Calculated properties

We ran r2SCAN on an O atom (bonded to 1 In, 2 Ga and 1 Zn; 3.84 Å from the defect) at interstitial H (charge +1; as a hydroxyl; nearest metals In at 2.7 Å, In at 2.7 Å, Ga at 2.9 Å, In at 3.6 Å and Ga at 4.0 Å) in low-density amorphous InGaZnO₄ (5.53 g/cm³) (remark: not checked against measurements; a learned potential made the glass; without the cell's charged background, about 0.2 eV higher per unit of positive charge; with the core hole its sign may differ) and found that its initial-state O 1s core-level shift (CLS) from the mean O binding energy in the defect-free film is 0.32 eV and its ΔE_B(O 1s, initial state) with respect to the same site in the defect-free cell is -0.03 eV.

We ran r2SCAN on an O atom (bonded to 1 In and 2 Ga; 3.02 Å from the defect) at an O vacancy holding one H (charge +1; as H on metal; the missing O was bonded to 1 Ga and 2 Zn; nearest metals Zn at 1.9 Å, Ga at 1.9 Å, Zn at 2.3 Å, Zn at 3.5 Å and In at 3.6 Å) in amorphous multicomponent oxide with In, Ga and Zn cations in a mole ratio of 1:1:4 (remark: not checked against measurements; a learned potential made the glass; without the cell's charged background, about 0.2 eV higher per unit of positive charge; with the core hole its sign may differ) and found that its initial-state O 1s core-level shift (CLS) from the mean O binding energy in the defect-free film is 0.10 eV and its ΔE_B(O 1s, initial state) with respect to the same site in the defect-free cell is 0.20 eV.